Computed values

formula, case, theory, remark, quadrupole interaction constant C_Q of the ⁷¹Ga nucleus [MHz]
amorphous phase of InGaZnO₄ (270 K/ps quench), "Ga atom (bonded to 4 O; 2.67 Å from the defect) at interstitial H (charge +1; as a hydroxyl; nearest metals Ga at 2.3 Å, In at 2.5 Å, Ga at 2.5 Å, Zn at 2.6 Å and Ga at 2.7 Å)", HSE06 on r2SCAN geometries, such values missed their lab check; a learned potential made the glass, 18.5